DFT results

DD-PBE0 on HSE06 geometries run on monoclinic ZrO2 [P21/c], Nb on Zr's site next to a vacancy of O, charge +2, spin 1/2, on the O site with 3 Zr at a mean 2.09 Å, about C1 symmetry, nucleus: O with 1 Nb at 1.93 Å and 2 Zr at 2.18 to 2.24 Å, 1.93 Å from the atom with the most spin (remark: the sign means little, as η is near 1) finished: ¹⁷O quadrupole coupling constant = 1.64 MHz